Calculated properties

## Ti2MoC3 in #62
isotropic Eliashberg theory in PBEsol results
superconducting T_c within the isotropic approximation to Eliashberg theory: 9.3 K